Relaxed structures from a DFT study of C on Si's site near the interface of SiO2 on the polar faces of 4H-SiC (model 3)

They can include metastable forms and reference structures, such as a clean host or a free molecule. Learned potentials proposed many of the starting structures, and made any amorphous part.

A periodic cell (C92H8O62Si118, charge +1, net moment 1 μB), relaxed in r2SCAN:
280
Lattice="11.0972 0 0 -0.4268 11.089 0 -0.2774 0.1456 26.3739" pbc="T T T"
C 4.124 4.495 0.605
C 3.299 7.485 0.599
C 0.041 0.053 0.732
C 8.036 0.796 0.66
C 5.034 1.53 0.689
C 1.971 2.172 0.731
C 10.137 3.013 0.716
C 7.136 3.769 0.662
C 1.168 5.219 0.734
C 5.521 9.652 0.671
C 9.305 5.969 0.772
C 6.321 6.714 0.753
C 0.344 8.173 0.772
C 8.518 8.986 0.799
C 2.425 10.424 0.813
Si 3.727 2.76 1.235
Si 9.768 1.268 1.266
Si 6.742 2.035 1.3
Si 0.723 3.506 1.334
Si 8.848 4.248 1.305
Si 5.852 4.988 1.295
Si 2.876 5.742 1.268
Si 8.035 7.208 1.329
Si 5.025 7.947 1.302
Si 4.204 10.889 1.276
Si -0.1 6.457 1.354
Si 2.036 8.651 1.363
Si 10.232 9.443 1.393
Si 7.182 10.19 1.358
Si 1.611 0.539 1.618
C 9.735 1.277 3.189
C 6.731 2.024 3.19
C 3.725 2.761 3.159
C 0.754 3.497 3.219
C 8.859 4.238 3.201
C 5.863 4.982 3.186
C 2.89 5.731 3.177
C -0.091 6.46 3.238
C 8.024 7.218 3.217
C 5.019 7.944 3.196
C 2.046 8.672 3.247
C 7.173 10.165 3.231
C 4.174 10.89 3.19
C 10.183 9.426 3.27
C 1.618 0.543 3.402
Si 6.306 0.3 3.841
Si 8.441 2.511 3.829
Si 5.441 3.259 3.814
Si 2.464 4.003 3.827
Si 7.579 5.477 3.829
Si 4.59 6.218 3.829
Si 6.73 8.434 3.843
Si 3.349 1.049 3.88
Si 0.311 1.794 3.903
Si 10.566 4.739 3.852
Si 1.615 6.945 3.864
Si 9.729 7.696 3.871
Si 3.75 9.171 3.856
Si 0.77 9.885 3.941
Si 8.882 10.653 3.866
C 6.304 0.294 5.735
C 8.439 2.512 5.728
C 5.445 3.256 5.714
C 2.465 4 5.729
C 10.575 4.739 5.746
C 7.581 5.475 5.726
C 4.591 6.217 5.725
C 6.726 8.428 5.737
C 3.332 1.045 5.766
C 0.323 1.788 5.78
C 1.615 6.952 5.756
C 9.723 7.695 5.761
C 3.743 9.174 5.75
C 0.764 9.901 5.811
C 8.873 10.647 5.757
Si 6.726 2.022 6.348
Si 5.869 4.984 6.348
Si 1.615 0.553 6.403
Si 9.716 1.284 6.381
Si 3.745 2.773 6.369
Si 0.761 3.514 6.383
Si 8.866 4.242 6.353
Si 2.892 5.721 6.373
Si -0.092 6.465 6.384
Si 8.011 7.2 6.364
Si 5.019 7.936 6.369
Si 2.046 8.67 6.407
Si 10.147 9.415 6.409
Si 7.16 10.148 6.368
Si 4.175 10.894 6.381
C 6.72 2.02 8.232
C 8.871 4.246 8.235
C 5.864 4.985 8.235
C 8.013 7.202 8.248
C 1.606 0.554 8.296
C 9.717 1.28 8.256
C 3.734 2.772 8.251
C 0.762 3.512 8.271
C 2.884 5.724 8.264
C -0.09 6.474 8.274
C 5.011 7.933 8.258
C 2.037 8.675 8.295
C 10.146 9.419 8.297
C 7.157 10.14 8.255
C 4.163 10.892 8.263
Si 7.155 3.753 8.84
Si 10.99 0.057 8.929
Si 8.008 0.782 8.862
Si 5.004 1.535 8.876
Si 2.041 2.283 8.921
Si 10.146 3.004 8.876
Si 4.154 4.488 8.89
Si 1.181 5.237 8.91
Si 9.298 5.977 8.877
Si 6.308 6.711 8.87
Si 3.308 7.438 8.922
Si 0.331 8.196 8.941
Si 8.444 8.914 8.917
Si 5.444 9.656 8.885
Si 2.459 10.402 8.918
C 7.998 0.772 10.734
C 7.156 3.757 10.707
C 6.312 6.714 10.749
C 10.98 0.066 10.84
C 4.99 1.534 10.763
C 2.041 2.289 10.832
C 10.144 2.994 10.757
C 4.143 4.489 10.787
C 1.171 5.241 10.809
C 9.312 5.98 10.761
C 3.295 7.433 10.833
C 8.452 8.905 10.829
C 5.438 9.649 10.771
C 2.451 10.407 10.813
C 0.335 8.21 10.861
Si 6.717 2.023 11.29
Si 8.876 4.248 11.319
Si 5.868 4.988 11.322
Si 1.602 0.56 11.443
Si 9.662 1.294 11.426
Si 0.735 3.518 11.417
Si 8.02 7.158 11.432
Si 5.018 7.919 11.396
Si 7.151 10.139 11.383
Si 4.166 10.889 11.399
Si 3.755 2.78 11.476
Si 2.866 5.702 11.474
Si -0.095 6.478 11.45
Si 2.047 8.699 11.493
Si 10.146 9.438 11.509
C 6.71 2.003 13.102
C 8.9 4.26 13.146
C 5.844 4.995 13.146
C 1.601 0.593 13.329
C 0.702 3.524 13.302
C 5.023 7.883 13.273
C 7.137 10.115 13.253
C 4.184 10.882 13.287
C 9.608 1.304 13.351
C 2.851 5.681 13.435
C -0.079 6.492 13.362
C 8.024 7.113 13.356
C 2.076 8.725 13.437
C 3.784 2.786 13.467
C 10.151 9.463 13.47
Si 6.319 0.334 13.771
Si 0.231 1.799 13.844
Si 6.741 8.358 13.832
Si 3.356 1.025 13.929
Si 8.278 2.657 13.869
Si 5.641 3.304 13.907
Si 10.509 4.772 13.892
Si 7.53 5.274 13.893
Si 4.613 6.147 13.88
Si 1.623 6.994 13.999
Si 9.707 7.69 14.006
Si 3.855 9.158 13.982
Si 8.776 10.663 13.988
Si 2.377 3.921 14.057
Si 0.795 9.997 14.066
C 7.16 3.734 15.125
O 6.439 0.539 15.387
O 0.079 1.87 15.458
O 10.242 4.89 15.536
O 4.752 5.953 15.508
H 9.703 7.657 15.49
O 6.729 8.26 15.456
O 3.411 0.84 15.557
O 4.231 9.108 15.624
O 8.466 10.669 15.623
O 2.022 3.663 15.704
O 1.656 7.163 15.65
O 0.988 10.245 15.722
H 7.162 3.716 16.21
Si 7.118 11.095 16.438
Si 0.98 2.658 16.533
Si 5.588 8.737 16.497
Si 2.367 0.179 16.595
Si 10.509 4.9 17.126
Si 4.691 6.089 17.108
Si 1.781 6.786 17.192
O 6.32 9.949 17.282
O 7.918 1.198 17.434
O 1.682 1.458 17.35
O -0.063 3.42 17.518
O 5.34 7.515 17.523
O 0.638 5.805 17.616
O 3.168 6.161 17.621
O 5.35 4.807 17.805
O 2.663 10.509 17.821
O 9.357 5.622 18.027
O 1.545 8.071 18.24
Si 7.575 1.638 18.927
O 6.993 3.142 18.934
C 0.683 8.475 19.114
Si 5.698 4.069 19.203
O -0.463 7.894 19.28
Si 9.7 6.42 19.425
Si 2.521 10.44 19.422
O 0.956 9.628 19.645
O 6.497 0.657 19.656
O 8.97 1.568 19.742
O 4.456 3.134 19.695
O 8.27 6.907 19.978
O 3.696 9.493 19.959
O 2.963 0.83 20.107
O 6.138 5.226 20.245
O 10.467 5.377 20.381
O 5.833 7.848 20.462
Si 6.835 6.611 20.717
Si 3.792 2.106 20.787
Si 4.72 8.863 21.075
Si 6.266 0.561 21.272
Si 9.036 1.724 21.343
O 1.251 7.618 21.349
O 4.979 1.449 21.666
O 9.414 3.253 21.655
O 5.562 10.116 21.703
O 2.884 2.981 21.785
Si 10.37 4.552 21.788
O 7.584 1.247 21.94
O 10.122 0.731 22.002
O 2.838 5.666 22.119
O 3.822 8.074 22.133
O 7.165 6.434 22.293
Si 2.408 7.251 22.34
O 0.69 4.135 22.4
Si 2.292 4.241 22.623
O 9.634 5.507 22.834
O 8.75 9.666 23.233
Si 8.246 6.025 23.413
Si 9.51 11.085 23.42
O 2.038 7.518 23.961
O -0.112 11.045 24.092
O 2.674 4.179 24.223
O 8.684 7.302 24.282
Si 8.079 8.764 24.4
O 9.049 0.832 24.471
O 7.653 4.998 24.484
O 6.473 8.647 24.51
O 7.217 2.464 24.646
O 5.234 4.024 24.619
O 3.976 9.102 24.709
O 5.96 11.131 24.663
O 4.153 6.377 24.79
Si 3.908 4.797 25.101
Si 3.219 7.696 25.065
Si 7.607 1.009 25.178
Si 6.738 3.883 25.18
Si 5.398 9.689 25.183
Si 0.813 0.396 25.548
O 1.39 1.967 25.71
O 8.565 9.445 25.78
O 1.77 10.594 25.784
H 4.759 1.661 25.964
H 9.895 3.182 25.991
H 0.844 5.361 26.008
H 6.059 6.859 26.032
H 0.068 8.325 26.047
H 9.06 6.135 26.056

A periodic cell (C92H8O62Si118, charge +1, net moment 1 μB), relaxed in r2SCAN:
280
Lattice="11.0972 0 0 -0.4268 11.089 0 -0.2774 0.1456 26.3739" pbc="T T T"
C 3.257 7.492 0.534
C 4.125 4.5 0.571
C 5.498 9.643 0.643
C 0.035 0.05 0.736
C 8.028 0.784 0.654
C 5.028 1.527 0.678
C 1.958 2.179 0.73
C 10.126 3.009 0.717
C 7.14 3.763 0.663
C 1.147 5.218 0.724
C 6.306 6.708 0.736
C 9.293 5.965 0.787
C 0.323 8.172 0.776
C 8.502 8.982 0.808
C 2.413 10.415 0.824
Si 3.715 2.757 1.213
Si 2.86 5.743 1.231
Si 9.764 1.261 1.263
Si 6.737 2.027 1.292
Si 0.718 3.497 1.325
Si 8.846 4.241 1.316
Si 5.85 4.981 1.285
Si 8.021 7.203 1.33
Si 5.001 7.941 1.266
Si 4.187 10.887 1.265
Si -0.112 6.455 1.358
Si 2.019 8.657 1.353
Si 10.22 9.445 1.397
Si 7.163 10.183 1.351
Si 1.615 0.544 1.611
C 3.719 2.763 3.145
C 9.725 1.274 3.189
C 6.724 2.021 3.184
C 0.744 3.497 3.216
C 8.852 4.235 3.208
C 5.855 4.98 3.177
C 2.881 5.733 3.151
C -0.101 6.458 3.24
C 8.01 7.215 3.217
C 5.001 7.94 3.171
C 2.035 8.666 3.242
C 7.157 10.162 3.225
C 4.166 10.889 3.182
C 10.172 9.425 3.272
C 1.61 0.543 3.399
Si 6.296 0.299 3.837
Si 8.434 2.508 3.829
Si 5.433 3.257 3.806
Si 2.456 4.004 3.813
Si 7.571 5.475 3.828
Si 4.578 6.216 3.814
Si 6.714 8.431 3.834
Si 3.738 9.169 3.845
Si 3.341 1.05 3.872
Si 0.305 1.793 3.898
Si 10.56 4.736 3.853
Si 1.607 6.944 3.858
Si 9.719 7.695 3.87
Si 0.762 9.885 3.936
Si 8.871 10.652 3.863
C 6.297 0.295 5.732
C 8.433 2.511 5.728
C 5.439 3.257 5.709
C 2.46 4.002 5.721
C 10.569 4.739 5.747
C 7.573 5.475 5.726
C 4.583 6.217 5.716
C 6.716 8.427 5.731
C 3.736 9.173 5.744
C 3.327 1.047 5.761
C 0.318 1.788 5.779
C 1.609 6.951 5.753
C 9.716 7.694 5.762
C 0.758 9.9 5.81
C 8.865 10.646 5.756
Si 6.72 2.022 6.346
Si 5.861 4.984 6.344
Si 1.61 0.553 6.401
Si 9.71 1.284 6.38
Si 3.739 2.774 6.364
Si 0.756 3.514 6.381
Si 8.86 4.243 6.354
Si 2.886 5.721 6.37
Si -0.097 6.464 6.385
Si 8.003 7.2 6.364
Si 5.01 7.935 6.365
Si 2.04 8.668 6.405
Si 10.141 9.414 6.409
Si 7.152 10.148 6.365
Si 4.169 10.894 6.377
C 6.716 2.021 8.23
C 3.73 2.775 8.249
C 8.868 4.25 8.237
C 5.857 4.987 8.234
C 8.009 7.203 8.25
C 1.603 0.554 8.296
C 9.713 1.281 8.256
C 0.759 3.515 8.273
C 2.88 5.725 8.265
C -0.093 6.476 8.278
C 5.006 7.934 8.257
C 2.033 8.675 8.297
C 10.142 9.419 8.3
C 7.152 10.141 8.254
C 4.159 10.893 8.261
Si 7.151 3.755 8.838
Si 10.986 0.058 8.931
Si 8.005 0.783 8.863
Si 5 1.537 8.873
Si 2.038 2.283 8.921
Si 10.144 3.005 8.877
Si 4.148 4.49 8.894
Si 1.178 5.24 8.918
Si 9.297 5.981 8.884
Si 6.304 6.713 8.871
Si 3.304 7.438 8.927
Si 0.328 8.196 8.948
Si 8.439 8.916 8.92
Si 5.441 9.658 8.886
Si 2.456 10.401 8.921
C 7.997 0.774 10.736
C 7.154 3.761 10.704
C 10.978 0.067 10.841
C 4.989 1.538 10.759
C 2.04 2.29 10.831
C 10.144 2.998 10.757
C 4.137 4.493 10.795
C 1.171 5.246 10.822
C 9.315 5.988 10.773
C 6.311 6.718 10.752
C 3.294 7.435 10.841
C 8.448 8.908 10.834
C 5.438 9.653 10.772
C 2.452 10.406 10.819
C 0.333 8.212 10.873
Si 6.716 2.027 11.289
Si 8.874 4.252 11.317
Si 5.866 4.991 11.322
Si 1.601 0.561 11.444
Si 9.662 1.297 11.429
Si 0.736 3.519 11.421
Si 8.017 7.164 11.443
Si 5.019 7.925 11.401
Si 7.148 10.144 11.393
Si 4.168 10.896 11.4
Si 3.754 2.78 11.48
Si 2.863 5.71 11.494
Si -0.09 6.484 11.478
Si 2.045 8.698 11.507
Si 10.14 9.441 11.517
C 6.712 2.01 13.099
C 8.901 4.265 13.14
C 5.846 4.998 13.143
C 1.601 0.591 13.324
C 0.709 3.524 13.305
C 5.024 7.895 13.276
C 7.137 10.123 13.269
C 4.191 10.894 13.286
C 9.611 1.31 13.354
C -0.066 6.497 13.411
C 8.021 7.119 13.371
C 3.786 2.782 13.471
C 2.854 5.692 13.474
C 2.077 8.729 13.456
C 10.144 9.465 13.474
Si 6.324 0.349 13.786
Si 0.238 1.798 13.846
Si 3.352 1.019 13.939
Si 8.28 2.663 13.867
Si 5.643 3.308 13.906
Si 10.51 4.763 13.892
Si 7.531 5.276 13.894
Si 4.625 6.159 13.882
Si 6.738 8.367 13.855
Si 9.704 7.695 14.027
Si 3.857 9.177 13.981
Si 8.777 10.673 14.001
Si 2.386 3.918 14.065
Si 1.64 7.016 14.083
Si 0.787 9.999 14.068
C 7.163 3.738 15.121
O 6.466 0.588 15.402
O 0.104 1.853 15.46
O 10.21 4.815 15.53
O 4.816 5.985 15.502
H 9.687 7.669 15.511
O 6.711 8.277 15.482
O 3.396 0.792 15.558
O 4.236 9.164 15.613
O 8.472 10.698 15.637
O 2.052 3.637 15.705
O 0.952 10.231 15.711
O 1.737 7.243 15.763
H 7.17 3.725 16.207
Si 1.034 2.609 16.534
Si 5.567 8.792 16.508
Si 7.136 11.139 16.465
Si 2.363 0.111 16.611
Si 10.513 4.812 17.104
Si 4.735 6.112 17.096
Si 1.831 6.728 17.287
O 6.322 9.991 17.292
O 1.714 1.413 17.357
O 7.962 1.222 17.486
O 0.012 3.379 17.529
O 0.588 5.811 17.536
O 5.245 7.585 17.536
O 3.202 5.982 17.582
O 5.542 4.921 17.794
O 2.614 10.381 17.803
O 9.327 5.393 18.057
O 1.748 7.635 18.798
Si 7.642 1.7 18.976
O 7.084 3.218 18.976
Si 5.793 4.159 19.194
Si 2.687 10.518 19.435
Si 9.655 6.063 19.502
O -0.365 7.372 19.465
O 4.523 3.287 19.648
O 6.569 0.72 19.706
O 4.051 9.635 19.711
O 9.019 1.679 19.829
C 0.891 7.503 19.756
O 3.299 0.993 19.885
O 8.31 6.696 20.072
O 1.422 9.935 20.203
O 6.093 5.269 20.327
O 10.432 4.964 20.389
O 6.014 7.915 20.54
Si 3.926 2.216 20.716
Si 6.87 6.585 20.82
Si 4.833 8.955 20.933
O 1.226 7.439 20.994
Si 6.286 0.611 21.313
Si 9.059 1.662 21.438
O 5.084 1.619 21.685
O 2.917 3.02 21.691
O 3.751 8.104 21.797
O 5.525 10.177 21.76
Si 10.365 4.398 21.912
O 10.153 0.628 22.001
O 7.627 1.164 22.023
O 9.375 3.14 21.992
O 2.73 5.66 22.005
Si 2.472 7.24 22.177
O 7.175 6.383 22.397
O 0.706 4.049 22.514
Si 2.312 4.196 22.598
O 9.715 5.584 22.775
O 8.741 9.614 23.251
Si 9.513 11.029 23.438
Si 8.324 5.988 23.455
O 2.026 7.626 23.712
O -0.12 10.985 24.115
O 2.773 4.159 24.159
O 8.7 7.27 24.343
Si 8.063 8.727 24.421
O 9.045 0.82 24.456
O 7.865 4.865 24.492
O 6.455 8.591 24.511
O 5.342 4.209 24.581
O 3.966 9.11 24.611
O 5.977 11.086 24.638
O 7.126 2.415 24.653
O 4.04 6.413 24.693
Si 3.147 7.747 24.971
Si 3.947 4.831 25.076
Si 7.601 0.98 25.17
Si 6.798 3.877 25.183
Si 5.387 9.664 25.157
Si 0.819 0.383 25.554
O 1.368 1.959 25.693
O 8.531 9.444 25.785
O 1.756 10.554 25.779
H 4.762 1.652 25.953
H 9.879 3.18 25.992
H 0.804 5.353 25.999
H 6.055 6.849 26.014
H 9.053 6.121 26.073
H 0.036 8.33 26.051

A periodic cell (C92H8O62Si118, charge +1, net moment 1 μB), relaxed in r2SCAN:
280
Lattice="11.0972 0 0 -0.4268 11.089 0 -0.2774 0.1456 26.3739" pbc="T T T"
C 3.247 7.492 0.539
C 4.121 4.5 0.569
C 5.49 9.641 0.646
C 0.023 0.05 0.73
C 8.019 0.782 0.653
C 5.021 1.526 0.678
C 1.949 2.181 0.728
C 10.119 3.008 0.716
C 7.135 3.762 0.668
C 1.141 5.217 0.723
C 6.3 6.706 0.736
C 9.286 5.965 0.784
C 0.316 8.171 0.775
C 8.494 8.976 0.803
C 2.401 10.412 0.817
Si 3.708 2.755 1.21
Si 2.853 5.741 1.231
Si 9.756 1.26 1.261
Si 6.73 2.025 1.294
Si 0.713 3.496 1.323
Si 8.843 4.241 1.317
Si 5.846 4.979 1.287
Si 8.016 7.201 1.333
Si 4.995 7.939 1.269
Si 4.176 10.886 1.262
Si -0.118 6.454 1.356
Si 2.01 8.659 1.355
Si 10.211 9.444 1.393
Si 7.158 10.18 1.35
Si 1.608 0.543 1.604
C 3.715 2.761 3.143
C 9.72 1.272 3.187
C 6.72 2.019 3.185
C 0.74 3.496 3.215
C 8.848 4.234 3.208
C 5.852 4.978 3.178
C 2.877 5.73 3.151
C -0.105 6.457 3.239
C 8.006 7.213 3.218
C 4.997 7.938 3.172
C 2.03 8.664 3.242
C 7.154 10.159 3.223
C 4.16 10.887 3.18
C 10.166 9.423 3.269
C 1.605 0.541 3.394
Si 6.292 0.296 3.836
Si 8.431 2.507 3.828
Si 5.43 3.254 3.806
Si 2.452 4.001 3.811
Si 7.568 5.472 3.829
Si 4.575 6.214 3.814
Si 6.711 8.429 3.834
Si 3.734 9.167 3.845
Si 3.336 1.048 3.869
Si 0.302 1.791 3.896
Si 10.558 4.734 3.853
Si 1.603 6.942 3.857
Si 9.716 7.694 3.87
Si 0.757 9.884 3.933
Si 8.868 10.65 3.862
C 6.296 0.292 5.731
C 8.433 2.509 5.728
C 5.438 3.254 5.709
C 2.459 3.999 5.72
C 10.568 4.737 5.747
C 7.573 5.473 5.726
C 4.582 6.214 5.715
C 6.715 8.425 5.731
C 3.735 9.17 5.744
C 3.325 1.044 5.759
C 0.316 1.785 5.777
C 1.608 6.948 5.752
C 9.714 7.692 5.762
C 0.756 9.898 5.807
C 8.863 10.644 5.756
Si 6.72 2.019 6.346
Si 5.861 4.981 6.344
Si 1.608 0.55 6.399
Si 9.709 1.281 6.38
Si 3.739 2.772 6.362
Si 0.755 3.511 6.38
Si 8.86 4.24 6.354
Si 2.885 5.718 6.368
Si -0.098 6.462 6.384
Si 8.003 7.197 6.364
Si 5.01 7.933 6.365
Si 2.038 8.666 6.403
Si 10.139 9.412 6.408
Si 7.152 10.146 6.366
Si 4.168 10.891 6.376
C 6.721 2.018 8.231
C 3.733 2.771 8.247
C 8.869 4.246 8.239
C 5.86 4.984 8.234
C 1.604 0.551 8.294
C 9.715 1.278 8.258
C 0.761 3.511 8.271
C 2.882 5.722 8.263
C -0.092 6.473 8.277
C 8.011 7.201 8.251
C 5.008 7.931 8.257
C 2.034 8.672 8.295
C 10.143 9.417 8.301
C 7.155 10.139 8.256
C 4.162 10.888 8.261
Si 7.153 3.753 8.841
Si 10.989 0.055 8.932
Si 8.008 0.78 8.866
Si 5.005 1.534 8.87
Si 2.041 2.279 8.916
Si 10.146 3.001 8.877
Si 4.152 4.488 8.89
Si 1.18 5.237 8.913
Si 9.298 5.978 8.883
Si 6.306 6.709 8.872
Si 3.306 7.436 8.923
Si 0.329 8.194 8.947
Si 8.442 8.914 8.922
Si 5.445 9.654 8.886
Si 2.458 10.398 8.917
C 8.005 0.77 10.742
C 7.158 3.758 10.709
C -0.114 0.064 10.846
C 4.998 1.533 10.755
C 2.048 2.285 10.825
C 10.149 2.993 10.76
C 4.144 4.491 10.79
C 1.175 5.241 10.816
C 9.317 5.984 10.772
C 6.316 6.714 10.754
C 3.299 7.433 10.838
C 8.454 8.905 10.84
C 5.445 9.647 10.773
C 2.457 10.402 10.815
C 0.336 8.21 10.873
Si 6.723 2.023 11.291
Si 8.879 4.248 11.319
Si 5.87 4.99 11.328
Si 1.608 0.556 11.441
Si 9.67 1.295 11.438
Si 0.745 3.513 11.415
Si 8.021 7.16 11.444
Si 5.023 7.919 11.402
Si 7.155 10.139 11.399
Si 4.175 10.89 11.392
Si 3.764 2.777 11.467
Si 2.867 5.707 11.484
Si -0.088 6.479 11.471
Si 2.05 8.694 11.502
Si 10.146 9.438 11.524
C 6.723 2.006 13.103
C 8.91 4.261 13.144
C 5.85 5 13.155
C 1.614 0.586 13.326
C 0.726 3.516 13.296
C 5.029 7.887 13.282
C 7.144 10.117 13.28
C 4.199 10.886 13.275
C 9.625 1.309 13.373
C 3.802 2.781 13.446
C -0.065 6.49 13.397
C 8.026 7.116 13.374
C 2.857 5.689 13.454
C 2.083 8.721 13.451
C 10.153 9.464 13.494
Si 6.327 0.343 13.785
Si 3.37 1.023 13.911
Si 0.257 1.797 13.856
Si 8.289 2.662 13.874
Si 5.653 3.304 13.906
Si 10.53 4.752 13.883
Si 7.54 5.274 13.898
Si 4.618 6.152 13.894
Si 6.742 8.358 13.861
Si 2.409 3.918 14.039
Si 9.711 7.685 14.032
Si 3.86 9.17 13.974
Si 8.78 10.673 14.021
Si 1.635 7.004 14.065
Si 0.805 9.993 14.07
C 7.169 3.737 15.127
O 6.442 0.577 15.402
O 3.444 0.822 15.537
O 0.168 1.859 15.476
O 10.286 4.767 15.519
O 4.737 5.967 15.527
H 9.694 7.643 15.515
O 6.702 8.25 15.49
O 4.228 9.159 15.611
O 2.128 3.64 15.684
O 1.7 7.214 15.739
O 1.017 10.23 15.723
O 8.456 10.717 15.657
H 7.182 3.734 16.213
Si 1.116 2.631 16.528
Si 5.556 8.769 16.508
Si 7.107 11.143 16.475
Si 2.419 0.142 16.578
Si 10.513 4.791 17.109
Si 4.632 6.105 17.123
Si 1.733 6.777 17.288
O 6.299 9.98 17.293
O 1.786 1.422 17.361
O 7.885 1.251 17.491
O 0.162 3.429 17.547
O 5.193 7.573 17.539
O 0.438 5.946 17.588
O 3.097 6.032 17.639
O 5.389 4.891 17.845
O 2.733 10.446 17.786
O 9.213 5.144 17.981
O 1.65 7.955 18.541
Si 7.585 1.736 18.983
O 6.964 3.229 19.046
Si 5.607 4.089 19.228
O 10.091 7.473 19.21
Si 9.473 6 19.37
Si 2.879 10.489 19.373
O 4.389 3.074 19.564
O 6.541 0.72 19.718
O 4.183 9.609 19.722
O 8.979 1.717 19.811
C 1.6 8.275 19.776
O 8.018 6.19 20.025
O 3.141 0.823 20.088
O 1.647 9.535 20.069
O 10.413 5.008 20.29
O 5.69 5.156 20.447
O 6.026 7.811 20.585
O 1.567 7.429 20.746
Si 3.847 2.136 20.768
Si 6.686 6.36 20.874
Si 4.951 8.93 20.986
Si 6.306 0.627 21.33
Si 9.06 1.711 21.421
O 5.032 1.549 21.702
O 2.882 3.003 21.718
Si 10.368 4.48 21.807
O 5.642 10.169 21.767
O 3.815 8.183 21.867
O 10.108 0.62 21.979
O 7.61 1.269 22.02
O 9.446 3.167 21.96
O 2.827 5.677 22.031
Si 2.56 7.251 22.188
O 7.04 6.216 22.446
O 0.714 4.187 22.456
Si 2.314 4.231 22.599
O 9.662 5.625 22.689
O 8.719 9.615 23.251
Si 8.285 5.936 23.434
Si 9.479 11.038 23.432
O 2.028 7.643 23.69
O -0.146 11.008 24.101
O 2.778 4.16 24.158
O 8.627 7.245 24.298
O 9.012 0.833 24.444
Si 8.032 8.714 24.408
O 7.936 4.8 24.508
O 6.423 8.593 24.498
O 5.365 4.269 24.578
O 3.939 9.127 24.624
O 5.958 11.081 24.636
O 7.059 2.4 24.662
O 4.018 6.428 24.693
Si 3.129 7.76 24.983
Si 3.949 4.844 25.077
Si 7.575 0.98 25.174
Si 6.804 3.878 25.19
Si 5.368 9.665 25.165
Si 0.803 0.387 25.547
O 1.356 1.961 25.687
O 8.518 9.416 25.774
O 1.734 10.546 25.769
H 4.757 1.653 25.953
H 9.872 3.183 25.991
H 0.798 5.352 25.998
H 6.049 6.849 26.014
H 9.045 6.122 26.069
H 0.03 8.329 26.051
